model 3 of SiO₂ on polar 4H-SiC surfaces, Si atom (bonded to 4 O at 1.59 to 1.62 Å; 4.3 Å into the amorphous SiO2 from the interface at the Si face (0001) of 4H-SiC) in a stack by HSE06 ΔSCF (remark: atoms' shifts narrowly missed their lab check; one small model of the interface; the frozen core made Si's shifts 12% too large in test molecules; includes this model's interface dipole) -> core-level Si 2p binding-energy shift (relative to the mean line inside the 4H-SiC) 2.63 eV
HfO₂/SiO₂ bilayer on (001) silicon, Si atom (bonded to 1 F at 1.60 Å, 1 O at 1.65 Å and 2 Si at 2.30 to 2.32 Å; bonded to the added F; 0.7 Å into the Si from the Si/SiO2 interface at the channel's upper face) at a Si dangling bond (backed by two Si and one O) with added F (charge 0; 0.2 Å into the Si from the Si/SiO2 interface at the channel's upper face) in a stack by PBEsol ΔSCF on HSE06 geometries (remark: atoms' shifts narrowly missed their lab check; one small model of the interface; the frozen core made Si's shifts 12% too large in test molecules) -> core-level Si 2p binding-energy shift (relative to the same atom without the defect) 0.86 eV, initial-state part of the Si 2p shift (relative to the same atom without the defect) 0.71 eV, final-state (screening) part of the Si 2p shift (relative to the same atom without the defect) 0.15 eV